Calculated properties

Within r²SCAN, the O-site Cl dopant in low-density a-InGaZnO4 (4.75 g/cc) (fourfold-coordinated O site, originally 1.88 Å from Ga, 2.01 Å from Zn, 2.26 and 2.45 Å from two In, Fermi level at the bottom of the conduction band, ½Cl2 and ½O2 as references) (remark: a learned potential made the glass; not checked against measurements; one site in one model) is found to have a formation energy (charge +1) of 1.74 eV and a formation energy (charge -1) of 2.01 eV.